First-principles data

LDA gives Ti4O (titanium oxide) (space group Pmmm, #47) a N(E) within ~0.4 eV of E_F of 0.752 states/eV per atom.
r2SCAN gives Na substituting for Li in LiWF6 (space group Fm-3m) (1 in 4) a mean distance between the dopant and its 6 nearest neighbours of 2.201 Å.
r2SCAN predicts that the (0 1 0) surface of NbPd2 intermetallic (space group Immm, #71) (film thickness 7.8 Å) has an E_surf of 2.47 J m⁻².
PBEsol predicts that the (11-20) surface of RuTlF6 (space group R-3m) (7.7 Å film) has an ionization energy of 7.72 eV.
LAK gives B2CrGaO6 (space group R-3, #148) a largest single-site spin moment (m_max) of 2.875 μ_B.
r2SCAN+rVV10 predicts that a Pt_Ni center in CaNi4Ga8 intermetallic (space group C2/m, #12) (1/8 substitution) has a N(E) within ~0.4 eV of E_F of 0.334 states/eV per atom.
HSE06 gives an As_Ag center in AgAlTe2 (silver aluminum telluride) (space group I-42d, #122) (1/8 substitution) a theoretical widest band gap in the vicinity of the Fermi level of 1.598 eV and a theoretical energy gap between occupied and unoccupied states of 1.598 eV. Experimentally, undoped AgAlTe2 (chalcopyrite, I-42d) has a band gap of 2.27 eV (300 K).
r2SCAN predicts that Cd4SnSe5 (cadmium tin selenide) (space group I4/mmm, #139) has a N(E) within ~0.2 eV of E_F of 0.119 states/eV per atom.
HSE06 gives Mg3Zn4O7 (magnesium zinc oxide) (space group C2/m, #12) a theoretical widest band gap in the vicinity of the Fermi level of 4.029 eV and a theoretical energy gap between occupied and unoccupied states of 4.029 eV.
SCAN+rVV10 predicts that Se substituting for O (site 3 of 4) in Ti6O7 (space group C2/m) (1 in 14) has a N(E) within ~0.4 eV of E_F of 0.409 states/eV per atom.
PBEsol predicts that a 2D sheet of AsSnTe3 has an E_vac − E_F of 4.86 eV.
EAM (force field) predicts that FePt3Au2 intermetallic (space group C2/m, #12) has a bulk modulus B_0 of 232 GPa.
r2SCAN gives ordered Hf0.8Ti0.2N (space group I4/m, #87) a cell volume per atom of 11.3 Å³/atom.
r2SCAN gives the (0 1 0) surface of TiIr intermetallic (space group Cmcm, #63) (film thickness 8.2 Å) (remark: doubtful: the cells may differ in a second way, such as a distortion that only some of them made, so their differences needn't come from the stated change) a N(E) within ~0.4 eV of E_F of 0.931 states/eV per atom.
PBEsol gives S4SiSn2 (space group Cm, #8) (remark: doubtful: it relaxed to a cell whose proportions differ from the given one's by over 8%) a hole effective mass (harmonic mean over directions) of 0.267 m_e.
r2SCAN gives ZnGa8Al2 intermetallic (space group P4/mmm, #123) a N(E) within ~0.4 eV of E_F of 0.354 states/eV per atom.
PBEsol gives a (001) film of Ir2RhAl8 (about 11 Å thick (on the ordered crystal's own axes), with Ti for the outermost Al) a magnetic moment of 0.11 μB per atom.
LDA predicts that Cs3K2AgSb2 (cesium potassium silver antimonide) (space group R-3m, #166) has a theoretical widest band gap in the vicinity of the Fermi level of 0.814 eV and a theoretical energy gap between occupied and unoccupied states of 0.814 eV.
rVV10 predicts that a sheet of NiRe2O8 (space group P-3m1) (1 layer) (remark: doubtful) has an electron effective mass m* of 4.32 m_e.
HSE06 gives NaS2Sb (space group C2/m, #12) a unit-cell parameter a of 6.834 Å, a cell length b of 3.943 Å, a length of lattice vector c of 7.108 Å, a crystallographic density D_x of 3.823 g/cm^3, a ⟨d_NN⟩ of 2.793 Å and a mean interatomic distance between sulfur and its 6 nearest neighbouring atoms of 2.834 Å. When NaS2Sb (β, NaCl type, high-temperature modification, Fm-3m) is measured, the density is 3.6 g/cm³ (X-ray density).
HSE06 gives a F_O center (site 4 of 7) in Ge2Na2O7Zr (space group P-1, #2) (1/14 substitution) a theoretical widest band gap in the vicinity of the Fermi level of 2.351 eV, a theoretical energy gap between occupied and unoccupied states of 1.971 eV and a net spin magnetic moment per cell of 1 μ_B.
HSE06 gives ordered Li5GaSe0.25S3.75 (space group Cm, #8) a theoretical widest band gap in the vicinity of the Fermi level of 3.862 eV and a theoretical energy gap between occupied and unoccupied states of 3.862 eV.
HISS gives a (100) film of Cd2HgTe3 (about 14 Å thick ({11-20} on the underlying hexagonal axes)) a theoretical energy gap of 2.06 eV.
HSE06 predicts that In substituting for Ge in Ta6AlGe (space group Pm-3) (1 in 4) has a N(E) within ~0.4 eV of E_F of 0.801 states/eV per atom.